Calculated properties

compound; case; method; net unpaired spin on all carbon atoms combined [electrons]; net unpaired spin on all hydrogen atoms combined [electrons]; net unpaired spin on all silicon atoms combined [electrons]
4H-SiC; H at an interstitial site neighboring a Si vacancy, 4H stacking, Q = -1 e, electron spin 1, hexagonal (h) Si position, defect symmetry ≈ C_3v; r²SCAN on HSE06 geometries; 1.90; 0.03; 0.06